Calculated properties

r2SCAN+rVV10 gives SnTe in Pnma (-0.5% uniaxial strain along [010]) a lattice constant a of 12.25 Å, a lattice constant b of 4.404 Å, a lattice constant c of 4.801 Å, a density of 6.319 g/cm³, a mean distance to the nearest neighbour of 2.954 Å and a shortest distance from Te to its first shell of neighbours of 2.954 Å. In the lab, unstrained SnTe (Fm-3m) shows a density of 6.45 g/cm³ (298 K).

r²SCAN predicts that Fe$_2$MnSiGe in P2/m, No. 10 has a lattice constant a of 6.573 Å, a lattice constant b of 3.952 Å, a lattice constant c of 10.26 Å, a density of 6.665 g/cm³, a mean distance to the nearest neighbour of 2.418 Å and a β of the conventional cell of 90.11 °.